{"compound": "Zr4AuSnC2", "space_group": "P-6m2", "system": "neutral H interstitial, 32-atom cell", "method": "r2SCAN+SOC", "density of states within about 0.4 eV of the Fermi energy [states/eV per atom]": 0.471}